Task: estimate the HSE06 on r2SCAN geometries result for an O atom (bonded to 1 In and 2 Ga; 2.81 Å from the defect) at interstitial H (charge -1; as a hydroxyl; nearest metals In at 2.6 Å, Ga at 2.7 Å, In at 2.8 Å, Ga at 2.8 Å and In at 2.8 Å) in amorphous multicomponent oxide with In, Ga and Zn cations in a mole ratio of 2:2:1 (remark: such values missed their lab check; a learned potential made the glass; metals trap two of the electrons, and in HSE06 such forms are almost never as stable as charge +1; includes a lasting rearrangement of the glass).
Answer: ¹⁷O quadrupolar coupling constant C_Q 5.44 MHz

Q: What does LC-ωPBE + transition-state theory with a kT/h prefactor give for a Ge dangling bond with mixed back-bonding (two Si, one Ge) near SiO2-covered relaxed Si0.5Ge0.5(001) (1.4 Å into the Si0.5Ge0.5 from interface 1, total charge 0, reaction: Ge• + H2O → Ge-OH + H) (remark: one path at one site in one model; the released atom ends up bonded, not free; not checked against measurements)?
A: The log10(k_f/s⁻¹) with zero-point energy correction at 125 °C is -6.1, the log10(k_f/s⁻¹) with zero-point energy correction at 400 °C is 1.9, the log10 k_r (s⁻¹, ZPE-corrected, T = 125 °C) is 1.3 and the log10 k_r (s⁻¹, ZPE-corrected, T = 400 °C) is 6.3.

Task: estimate the hybrid DFT (HSE06) result for a K_Al center in cubic ordered Ga0.25Al0.75P (P-43m) (an ordered alloy) (remark: a charge may not be stable).
Answer: highest stable charge q 3 e

Q: What does HSE06 on r2SCAN geometries give for an In atom (bonded to 5 O and 1 H; to 6 O without the defect; 2.10 Å from the defect) at interstitial H (charge -1; as H on metal; nearest metals Ga at 1.7 Å, In at 2.1 Å, In at 2.1 Å, In at 2.9 Å and Ga at 3.2 Å) in amorphous In-Ga-Zn oxide (In:Ga:Zn = 3:2:1) (remark: such values missed their lab check, which had only other elements; a learned potential made the glass; usually not the lowest form at this charge)?
A: The ¹¹⁵In quadrupole coupling C_Q (eQV_zz/h) is 236 MHz.